Compound  Case  Functional  Remark  Isotropic ¹³C hyperfine coupling a [MHz]  Axial ¹³C hyperfine coupling b (A∥ = a + 2b) [MHz]
4H-SiC  O_i–N_C pair, 4H polytype, charge 0, spin 1/2, on the quasi-cubic site of C, about Cs symmetry, nucleus: C with 4 Si at 1.88 to 1.91 Å, 3.51 Å from the atom with the most spin, mean of 2 alike  r2SCAN on HSE06 geometries  this charge is never the stable one; in a test radical the isotropic part was over 25% off the all-electron value  18.0  0.24